Computed values

r2SCAN on r2SCAN+rVV10 geometries run on silanol-terminated SiO2 (α-cristobalite, (101) face) with 4.9 single ≡Si–OH sites per nm², surface O atom (bonded to H and Si, and to Zr of the adsorbate; level with the adsorbate-free surface's top heavy atom) beside the adsorbed product of the step Zr-O-H* + Hf(NMe2)4 → Zr-O-Hf(NMe2)3* + HNMe2 (earlier: ZrCl4 binds at O-H and loses Cl as HCl, then H2O replaces the grafted group's Cl with OH, releasing HCl (three times)), coverage 0.61 per nm² (remark: the product may have lower forms) finished: O Bader charge (ground state) = -1.49 e, Bader charge of O with the core hole (hole charge included) = -0.92 e
DFT (r2SCAN) run on baddeleyite-type HfO2, As_O, charge +1, on the O site with 3 Hf at 2.04 to 2.14 Å finished: ⟨q_Bader⟩ over 2 O atoms at 2.8 Å from the defect centre = -1.33 e, ⟨q_Bader⟩ over 2 O atoms at 2.9 Å from the defect centre = -1.33 e, Bader charge on a single O atom at 3.1 Å from the defect centre = -1.35 e, Bader charge on a single Hf atom at 3.2 Å from the defect centre = 2.57 e, ⟨q_Bader⟩ over 2 O atoms at 3.3 Å from the defect centre = -1.33 e, Bader charge on a single O atom at 3.5 Å from the defect centre = -1.29 e